| compound | space group | system | measured | theory | remark | result |
|---|---|---|---|---|---|---|
| CuNbO3 | C2/m | (100) surface, 7.6 Å film | - | GGA-PBE | - | ionization energy 5.72 eV |
| HfTaNbC3 | Imm2 | (0 1 0) surface, 9.0 Å film | - | WC | - | work function 3.44 eV |
| L10 PtPd | - | neutral Vac_Pt defect, under -0.5% of biaxial strain in the (001) plane, 32-atom cell, Pd-rich | - | GGA-PBEsol | - | formation energy 1.47 eV |
| MoSSe | Cm | 2D sheet, 4 layers | - | PBE+D3(BJ) | doubtful | electron affinity 4.24 eV |
| TiAl2GaO6 | R3 | - | - | r²SCAN | doubtful | density of states within about 0.4 eV of the Fermi level 0.272 states/eV per atom; spin polarisation near the Fermi level 99.98 % |
| In2NP | R3m | neutral P_In defect (next to 1 N), 28-atom cell | - | GGA-PBEsol | doubtful: the average over energy may be far from the value at the Fermi level itself, and can even change the other way | density of states within about 0.4 eV of the Fermi level 0.127 states/eV per atom |
| AuGaAl | P4mm | - | - | r²SCAN | doubtful: it includes the strain energy of another functional's geometry | formation energy -0.16 eV per atom |
| KHgSb | P63/mmc | neutral Vac_K defect, 24-atom cell | - | GGA-PBEsol | - | calculated gap between filled and empty levels 0.000 eV |
| monoclinic barium bismuth oxide | C2/m | N_O defect (3-fold site), 16.7% N | - | AM05 | - | density of states within about 0.4 eV of the Fermi level 0.242 states/eV per atom |
| corundum-type diindium trioxide | R-3c | - | optical gap 3.7 eV (corundum (α)) | GGA-PBEsol | - | calculated band gap 0.86 eV |
| Ga4Al2As3P3 | P1 | - | - | GFN1-xTB (tight binding) | - | longitudinal speed of sound in a polycrystal 5.176 km/s; transverse speed of sound in a polycrystal 2.926 km/s; elastic Debye temperature 343.2 K |
| Cs2LiSbIBr5 | Cm | - | - | GGA-PBE | - | density 3.796 g/cm³; mean distance to the nearest neighbour 2.890 Å; lattice constant a 8.067 Å; lattice constant b 7.971 Å; lattice constant c 12.53 Å; β of the conventional cell 90.50 ° |
| BeCl2 | P-3m1 | sheet, 1 layer | - | HSE06@PBE | - | calculated band gap 7.28 eV |
| TaAsP | C2/m | (010) surface, 5.0 Å film | - | r²SCAN | - | density of states within about 0.2 eV of the Fermi level 0.617 states/eV per atom |
| TiSnS2Se2 | Cm | 2D sheet, 1 layer | - | rev-vdW-DF2 | - | density of states within about 0.2 eV of the Fermi level 0.211 states/eV per atom |
| caesium peroxide | Immm | (0 1 0) surface, 12.7 Å film | - | r²SCAN | - | electron affinity 0.73 eV |
| Zn2HfSnO6 | Cm | - | - | SevenNet-l3i5+D3(BJ) (machine-learned potential) | - | shear modulus (Hill average) 44.91 GPa; Young's modulus (Hill average) 119.8 GPa; highest zone-centre vibration of the computed cell 689.4 cm⁻¹; energy of mixing from ZnSnO3 and ZnHfO3 in the C2/m structure 3.356 meV/atom; Poisson's ratio (Hill average) 0.334; longitudinal speed of sound in a polycrystal 5.076 km/s |
| Al2Cu | P-3m1 | Zn_Al defect, 12.5% Zn | - | AM05 | - | density of states within about 0.4 eV of the Fermi level 0.303 states/eV per atom |
| InGaAlP3 | P3m1 | - | - | HSE03 | - | calculated smallest direct gap 1.822 eV |
| GaAl2BAs4 | Cm | - | - | r²SCAN | - | calculated widest gap near the Fermi level 0.549 eV; calculated gap between filled and empty levels 0.549 eV |
| alpha-NaH2N | - | neutral N_i defect, 32-atom cell | - | PBE+D3(BJ) | - | net spin moment of the cell 1 μB; largest spin moment on one atom 0.434 μB |
| HfNbNO3 | P21 | - | - | GGA-PBEsol | - | volume 11.1 Å³ per atom |
| TiTaSi4 | P-1 | Ge_Si defect (next to 4 Si, 3 Ta and 1 Ti), 1 in 24 | - | GGA-PBE | - | lattice constant a 3.560 Å; lattice constant b 7.153 Å; lattice constant c 7.203 Å; mean distance from the doped site to its 8 nearest neighbours 2.644 Å; change in volume per atom 0.510 % |
| Cs2AgInBr3Cl3 | Fmm2 | - | - | PET-OMat-S+D3(BJ) (machine-learned potential) | doubtful: the cell and its end members may not have kept one structure | energy of mixing from Cs2AgInCl6 and Cs2AgInBr6 in the Fm-3m structure 5.326 meV/atom |
| cubic lanthanum oxide fluoride | F-43m | (1 1 0) surface, 6.1 Å film | - | SevenNet-0+D3(BJ) (machine-learned potential) | - | surface energy 0.96 J/m² |
| Rh2Al9 | P21/c | (0 0 1) surface, 4.3 Å film | - | LDA | doubtful: it includes the strain energy of another functional's geometry | surface energy 1.87 J/m² |
| ordered PbSe0.5Te0.5 | R-3m | (11-20) surface, 8.9 Å film | - | GGA-PBE | - | electron affinity 3.76 eV |
| indium monoantimonide-I | - | (1 1 0) surface, 11.7 Å film | bulk InSb (cubic, F-43m): band gap 0.18 eV (300 K) | r²SCAN | - | calculated smallest direct gap 0.877 eV |
| MnGaGe | P4/nmm | (0 0 1) surface, 17.6 Å film | - | GGA-PBEsol | - | work function 4.81 eV |
| CoCu | P-6m2 | (11-20) surface, 3.7 Å film | - | WC | - | magnetic moment 0.91 μB per atom |
| ordered Cd0.5Zn0.5Te | P3m1 | (11-20) surface, 9.0 Å film | - | GGA-PBE | - | surface energy 0.15 J/m² |
| jadeite (NaAlSi2O6) | - | - | formation enthalpy -3032.8 kJ/mol (jadeite, 298 K) | revPBE | doubtful: it includes the strain energy of another functional's geometry | formation energy -2.59 eV per atom |